Computed values

Calculations on an O vacancy with added F (charge +1; 6.4 Å into the amorphous InGaZnO4 from the interface; nearest its centre are F at 0.0 Å, Ga at 1.9 Å and In at 2.2 Å) in a stack of amorphous SiO2 on an amorphous InGaZnO4 substrate with PBEsol on HSE06 geometries (remark: atoms' shifts narrowly missed their lab check; one small model of the interface) yield a defect-induced Ga 2p core-level binding-energy shift without final-state effects, for an individual atom 1.9 Å from the defect centre of 0.70 eV, a defect-induced In 3d core-level binding-energy shift without final-state effects, for an individual atom 2.2 Å from the defect centre of 0.51 eV, a defect-induced Zn 2p core-level binding-energy shift without final-state effects, for an individual atom 2.6 Å from the defect centre of 0.58 eV, a defect-induced O 1s XPS binding energy shift in the initial-state approximation for the one atom of the lower-valued of 2 types located 2.8 Å from the center of the defect of 0.39 eV, a defect-induced ΔEB(O 1s) (initial state, one atom 2.8 Å from the defect center, higher of 2 distinct values there) of 0.64 eV and a defect-induced O 1s BE shift without final-state effects (one atom 2.9 Å from the defect center, 3rd highest signed value of the 3 site types there) of 0.17 eV.

With PBEsol on HSE06 geometries, we obtain for a Ga dangling bond (backed by three N) with added OH (charge 0; 0.2 Å into the amorphous Al2SiO5 from the interface at the Ga face (0001) of GaN; nearest its centre are O at 0.6 Å, H at 1.0 Å and Ga at 1.4 Å) in a stack of Al2SiO5/GaN(0001) (remark: atoms' shifts narrowly missed their lab check; one small model of the interface) a defect-induced Ga 2p core-level binding-energy shift without final-state effects, for an individual atom 1.4 Å from the defect centre of 0.35 eV, a defect-induced N 1s core-level binding-energy shift without final-state effects, for an individual atom 2.2 Å from the defect centre of 0.08 eV, a defect-induced Al 2p core-level binding-energy shift without final-state effects, for an individual atom 2.6 Å from the defect centre of 0.39 eV, a defect-induced O 1s core-level binding-energy shift without final-state effects, for an individual atom 2.7 Å from the defect centre of 0.07 eV, a defect-induced Ga 2p core-level binding-energy shift without final-state effects, for an individual atom 2.8 Å from the defect centre of 0.05 eV and a defect-induced O 1s core-level binding-energy shift without final-state effects, for an individual atom 2.8 Å from the defect centre of -0.13 eV.

Calculations on C on O's site with added H (charge +7; 4.6 Å into the amorphous InGaZnO4 from the interface; nearest its centre are O at 1.4 Å, C at 1.6 Å and H at 1.6 Å) in a stack of amorphous Al2O3 on an amorphous InGaZnO4 substrate with PBEsol on HSE06 geometries (remark: atoms' shifts narrowly missed their lab check; one small model of the interface; includes a wider rearrangement of the stack; an unsure alignment; atoms move off their sites) yield a defect-induced Ga 2p XPS binding energy shift in the initial-state approximation for the one atom of the lower-valued of 2 types located 3.7 Å from the center of the defect of 0.40 eV, a defect-induced ΔEB(Ga 2p) (initial state, one atom 3.7 Å from the defect center, higher of 2 distinct values there) of 1.60 eV, a defect-induced In 3d core-level binding-energy shift without final-state effects, for an individual atom 3.9 Å from the defect centre of 0.65 eV, a defect-induced Zn 2p core-level binding-energy shift without final-state effects, for an individual atom 4.0 Å from the defect centre of 1.10 eV and a defect-induced O 1s core-level binding-energy shift without final-state effects, for an individual atom 4.0 Å from the defect centre of 0.43 eV.